DFT results

When 1T-CrS₂ is calculated with r2SCAN+rVV10, the net moment is 0.72 μB/atom.
When KTlCr₂F₆ in Fm3̄m (+3% (001) biaxial strain) is calculated with AM05, the net moment is 0.80 μB/atom.
We ran PBE on CdNiSe₂ in R3m (-0.8% (0001) biaxial strain) and found that its net moment is 0.23 μB/atom.
When rutile NiF₂ in P4₂/mnm ((001) biaxial strain, ε∥ = +1.6%, ε⊥ = 0) is calculated with r2SCAN, the net moment is 0.00 μB/atom.
We ran PBE+U on YFeO3 in R-3 and found that its net moment is 0.00 μB/atom.
We ran r2SCAN on CrTaNbC₃ in Amm2 (FM state) and found that its net moment is 0.41 μB/atom.
We ran r2SCAN on spinel GeFe₂O₄ ((110) biaxial strain, ε∥ = +2.4%, ε⊥ = 0) and found that its net moment is 1.14 μB/atom.
We ran PBEsol on Fe4CoNi3 in I4/mmm and found that its net moment is 1.65 μB/atom.
When FeZnAsCl in Cm ((001) biaxial strain, ε∥ = +2.4%, ε⊥ = 0) is calculated with LDA, the net moment is 0.00 μB/atom.
We ran PBE+U on AgCrO2 in C2/m and found that its net moment is 0.00 μB/atom.
When Sr3ZrOsO7 in I4mm is calculated with optB88-vdW, the net moment is 0.01 μB/atom.
We ran WC on RuCo₃ in Cmmm and found that its net moment is 1.13 μB/atom.
We ran r2SCAN on Mn₃CoSi₄ in R3 and found that its net moment is 0.83 μB/atom.
We ran PBE on CrMn₄Co₁₀Ga₅ in R3̄m and found that its net moment is 0.97 μB/atom.
We ran PBEsol on FeSi in Fm3̄m (remark: not the ground state) and found that its net moment is 0.65 μB/atom. Measurements on FeSi (phase not stated) find a saturation moment per atom of 0.1 μB (5 K, disordered alloy, per Fe atom, magnetisation measurements).
When CoAg in Fdd2 is calculated with PBEsol, the net moment is 0.86 μB/atom.
We ran LDA on Ir2Co5Ni in C2/m and found that its net moment is 0.96 μB/atom.
We ran r2SCAN on MgCrPBr in Pmm2 ([010], [001] shear strain component = +4.5%) and found that its net moment is 1.00 μB/atom.
When LuFeO3 in Cc is calculated with PBE+U, the net moment is 0.00 μB/atom. Measurements on LuFeO3 (orthoferrite, Pnma) find a saturation moment per atom of 0.0108 μB (in a saturating field, weak ferromagnetic moment of canted antiferromagnet).
We ran LDA on WVO₄ in P2₁/c and found that its net moment is 0.33 μB/atom.
When VSnS₄ in Cmmm (P = 1 GPa) is calculated with AM05, the net moment is 0.17 μB/atom.
When a sheet of Fe2PCl (on the lattice of Fe2AsCl) is calculated with PBEsol (remark: doubtful), the net moment is 1.06 μB/atom.
We ran PBEsol on HfMoS₄ in P4̄m2 (same cell size and shape as HfZrS₄) and found that its net moment is 0.33 μB/atom.
We ran PBE on Fe₃GaO₆ in R3 and found that its net moment is 0.50 μB/atom.